lead oxalate (space group C2/c), +1.6% equibiaxial strain in (010)
functional: sX-LDA
computed smallest valence-to-conduction band gap at the same k-point: 4.207 eV

Hf4CdC2As (space group P-6m2)
functional: r2SCAN
heat of formation: -0.90 eV per atom

SnHg2Zn3Se6 (space group C2)
functional: PBEsol
cell volume per atom: 21.1 A^3/atom

Sb4SSeTe4, free-standing 2D crystal, -2% uniaxial strain along the shortest lattice vector
functional: r2SCAN
average electron effective mass: 0.18 m₀

CaCu2O3 (space group Pmmn), -1.5% uniaxial strain along [100]
functional: SG4
cell volume per atom: 12.1 A^3/atom

MoRh3Al2 (space group P4/mmm), +0.75% axial strain in the [001] direction
functional: r2SCAN
lattice parameter a: 2.861 Å
lattice constant c: 10.01 Å
mass density: 9.290 g/cm^3
mean nearest-neighbour (NN) spacing: 2.590 Å
minimum first-shell distance around Mo: 2.760 Å
maximum first-shell bond length around molybdenum: 2.861 Å

Cd2SeTe (space group P-4m2), +3% axial strain in the [100] direction
functional: r2SCAN
remark: without LO-TO splitting
maximum zone-center phonon frequency (no LO-TO splitting): 165 cm⁻¹

Ba3CaW2O6F8 (space group P1)
functional: r2SCAN
heat of formation: -3.43 eV per atom

In4AlPSb4 (space group Imm2)
functional: r2SCAN
cell volume per atom: 31.8 A^3/atom

PbHgSTe (space group I-4m2)
functional: PBEsol
cell volume per atom: 26.8 A^3/atom

Hf2Zr4MnSn2 (space group Amm2)
functional: WC
remark: doubtful: it includes the strain energy of another functional's geometry
heat of formation: -0.36 eV per atom

Mn3Co5Pd2 (space group P3m1)
functional: r2SCAN
magnetic moment: 2.01 Bohr magnetons per atom

C10H7N3 (space group P-1), -1.2% equibiaxial strain in (010)
functional: r2SCAN+D3(BJ)
E(ε) − E(0): 0.215 meV atom⁻¹
avg. in-plane stress (+ = tension): -0.304 GPa

TaVGe (space group P-62m)
functional: MS-B86bl
computed band-gap energy: 0.00 eV

FrRbMnF5 (space group Pmmm)
functional: r2SCAN+rVV10
maximum local spin moment: 3.405 μB

MgCd3SeTe3 (space group P3m1), -3.6% biaxial strain in the (0001) plane, other dimensions held
functional: LDA
E(ε) − E(0): 32.50 meV atom⁻¹
avg. in-plane stress (+ = tension): -4.429 GPa

KLiCrO4 (space group I-4)
functional: PET-MAD-S 1.6 (machine-learned potential)
frequency of the lowest Γ-point optical mode (negative values denote imaginary frequencies): 27.75 cm⁻¹

Mn2Au3 (space group I4/mmm), +1% biaxial strain in the (001) plane
functional: TM
density of states within about 0.2 eV of the Fermi energy: 0.389 states/eV per atom
near-EF spin polarization: -20.15 %
maximum local spin moment: 3.893 μB

YLu2Sc3Pd6 (space group Immm), +1% uniaxial strain along [001], other dimensions held
functional: PBEsol
density of states within about 0.4 eV of the Fermi energy: 0.664 states/eV per atom
E(ε) − E(0): 0.962 meV atom⁻¹
uniaxial stress (tension positive): 1.621 GPa

Mn2CuSnS4 (space group I-42m)
functional: PBEsol
density of states within about 0.2 eV of the Fermi energy: 0.497 states/eV per atom
maximum local spin moment: 3.647 μB

L10 PdAu
functional: r2SCAN
mass density: 15.53 g/cm^3
mean nearest-neighbour (NN) spacing: 2.835 Å

MnGeBr4 (space group C2/m)
functional: r2SCANh
computed band-gap energy: 3.44 eV

C4H8N10O8 (space group P-1)
functional: HSE06+D3(BJ)
frequency of the lowest Γ-point optical mode (negative values denote imaginary frequencies): 50.71 cm⁻¹

tetragonal SrCuO2, -3.6% equibiaxial strain in (100)
functional: HSE06
cell volume per atom: 12.6 A^3/atom

SnZn3 (space group Pm-3m)
functional: LDA
density of states within about 0.2 eV of the Fermi energy: 0.353 states/eV per atom
Hill-averaged shear modulus GH: 6.81 GPa
Hill-averaged Young's modulus: 19.86 GPa
elastic stiffness c11: 112.3 GPa
elastic stiffness c12: 58.84 GPa
elastic stiffness c44: 1.33 GPa

HfMo6P4 (space group P-6m2)
functional: MACE-MPA-0 (machine-learned potential)
elastic stiffness c44: 93.75 GPa
Poisson's ratio (Voigt–Reuss–Hill average): 0.349
longitudinal wave velocity of the polycrystalline aggregate: 5.568 km s⁻¹
aggregate shear-wave velocity VS: 2.681 km s⁻¹
Debye temperature derived from elastic moduli: 367.7 K

TaRh2Co (space group Ama2)
functional: PBEsol
remark: without LO-TO splitting
maximum zone-center phonon frequency (no LO-TO splitting): 271 cm⁻¹

TaV3Ir2Co4 (space group Amm2)
functional: r2SCAN
lattice parameter a: 2.848 Å
unit cell dimension b: 9.326 Å
lattice constant c: 9.438 Å
mass density: 12.64 g/cm^3
mean nearest-neighbour (NN) spacing: 2.374 Å

TaRhGa (space group Pnma), lattice fixed to that of ScRhGa
functional: PBEsol
computed band-gap energy: 0.00 eV

Pt4GeSe5 (space group R-3m)
functional: PET-OMat-S (machine-learned potential)
Hill-averaged shear modulus GH: 29.29 GPa
Hill-averaged Young's modulus: 80.52 GPa
elastic stiffness c11: 152.1 GPa
elastic stiffness c12: 83.08 GPa
elastic stiffness c13: 95.92 GPa
elastic stiffness c33: 114.3 GPa

SnCdSSe (space group Pm)
functional: rev-vdW-DF2
cell volume per atom: 24.2 A^3/atom

Ta2Ag3 (space group I4/mmm), lattice fixed to that of Ta2Cu3
functional: LDA
density of states within about 0.2 eV of the Fermi energy: 0.642 states/eV per atom